DFT results

| Crystal | Case | Method | Remark | Result |
|---|---|---|---|---|
| freestanding Hf0.5Zr0.5O2 membrane with (100) faces and 6 cation layers, derived from the antipolar orthorhombic Pbca polymorph | indexed on a 10.0 × 5.2 × 5.1 Å cell, Hf and Zr in alternate planes, at +1.5% biaxial strain, bare | r2SCAN+rVV10 | not checked against measurements | surface energy (mean of both faces, relative to the equally strained crystal) 2.13 J/m2; energy relative to the bulk monoclinic (P21/c) phase without strain 648.1 meV per cation; energy of the equally strained crystal that it was cut from relative to the bulk monoclinic (P21/c) phase without strain 41.4 meV per cation; magnitude of the difference between its faces' vacuum levels 0.00 eV |
| freestanding ZrO2 membrane with (001) faces and 6 cation layers, derived from the antipolar orthorhombic Pbca polymorph | indexed on a 10.1 × 5.3 × 5.1 Å cell, in-plane lattice relaxed, with areas as cut, bare | r2SCAN+rVV10 | not checked against measurements | surface energy (mean of both faces) 2.02 J/m2; energy relative to the bulk monoclinic (P21/c) phase 577.6 meV per cation; energy of the crystal that it was cut from relative to the bulk monoclinic (P21/c) phase 21.0 meV per cation; magnitude of the difference between its faces' vacuum levels 0.00 eV |